Calculated properties

crystal & system & functional & remark & result \\
\hline
H/Si(100)-(2×1) at 1 ML coverage (one H on each dimerized Si) & band of the antisymmetric deformation of CH3 bonded to Si (6 modes per cell) at the reacting site after the step Si-H* + SiMe3Cl → Si-SiMe3* + HCl, 1.2 nm² cell & DFT (PBEsol) & the product may have lower forms & harmonic wavenumber (intensity-weighted mean) 1374 cm-1 \\
alpha-cristobalite SiO$_2$ (101) surface carrying 4.9 × 10¹⁴ single silanols/cm² & band of the O-H stretch of OH bonded to Si (the lower in wavenumber of 2 such; one mode per cell) at the reacting site after the step Hf-O-H* + HfCl4 → Hf-O-HfCl3* + HCl (earlier: HfCl4 binds at O-H and loses Cl as HCl, then H2O replaces the grafted group's Cl with OH, releasing HCl (three times)), 1.6 nm² cell & rev-vdW-DF2 & such values missed their lab check in r2SCAN+rVV10; the product may have lower forms & harmonic wavenumber 3600 cm-1 \\